First-principles data

crystal; symmetry; method; result
MgMnSe₂; Pna2₁; r2SCAN+rVV10; "Mn 3d electron count per atom (filled states) 5.3; occupied Mn 3d band centre relative to the VBM -2.12 eV; Se 4p electron count per atom (filled states) 5.3; occupied Se 4p band centre relative to the VBM -2.07 eV"
Pd₂CuSn; Fm-3m; DFT (r2SCAN); "Sn 5p electron count per atom (filled states) 2.8; normalized first moment of the occupied Sn 5p projected density of states about EF -4.08 eV"
Sc(OH)I₂·5H₂O; P-1; r2SCAN+rVV10; "I 5p electron count per atom (filled states) 5.6; occupied I 5p band centre relative to the VBM -0.89 eV"
CaCeCu₂Ge₂; P-3m1; DFT (r2SCAN); "Ge 4s electron count per atom (filled states) 1.5; normalized first moment of the occupied Ge 4s projected density of states about EF -8.51 eV; Ge 4p electron count per atom (filled states) 3.5; normalized first moment of the occupied Ge 4p projected density of states about EF -2.18 eV"